DFT results

polar orthorhombic (Pca21) HfO2 with Al on 12.5% of the cation sites and W on 6.25% of the cation sites, stress-free, one quasi-random Hf26Al4W2O64 cell | r²SCAN+rVV10 | CN_eff(Al) 5.1 | mean bond length around Al 1.928 angstrom | CN_eff(Hf) 6.4 | mean bond length around Hf 2.113 angstrom | CN_eff(W) 5.1 | mean bond length around W 1.890 angstrom
antipolar orthorhombic Hf<sub>0.5</sub>Zr<sub>0.5</sub>O<sub>2</sub> (Pbca) with 3.12 cat.% Al, 3.12 cat.% Sc and charge-compensating oxygen vacancies (1.56% of O sites), fully relaxed, single Hf<sub>15</sub>Zr<sub>15</sub>AlScO<sub>63</sub> SQS | r²SCAN+rVV10 | CN_eff(Al) 4.9 | mean bond length around Al 1.902 angstrom | CN_eff(Hf) 6.8 | mean bond length around Hf 2.133 angstrom | CN_eff(Zr) 6.6 | mean bond length around Zr 2.139 angstrom
t-phase ZrO<sub>2</sub> (P42/nmc) with 12.5% Al (cation-site basis) and 3.12% compensating O vacancies (O-site basis), Zr<sub>28</sub>Al<sub>4</sub>O<sub>62</sub> SQS supercell, one configuration, matched to the polar phase's (001) plane at 0% biaxial strain, own lowest-energy orientation | r²SCAN+rVV10 (remark: the tetragonal cell is distorted, and is tetragonal only on average) | CN_eff(Al) 4.2 | mean bond length around Al 1.820 angstrom | CN_eff(Zr) 6.5 | mean bond length around Zr 2.143 angstrom | CN_eff(O) 3.0 | mean bond length around O 2.087 angstrom
layered hexagonal (held flat) AlN with Zn on 8.33% of the cation sites and Zr on 8.33% of the cation sites, clamped to the wurtzite phase's (0001) plane at 0% biaxial strain, one quasi-random Al40Zn4Zr4N48 cell | r²SCAN+rVV10 | CN_eff(Al) 3.5 | mean bond length around Al 1.832 angstrom | CN_eff(Zn) 3.4 | mean bond length around Zn 1.940 angstrom | CN_eff(Zr) 4.1 | mean bond length around Zr 2.019 angstrom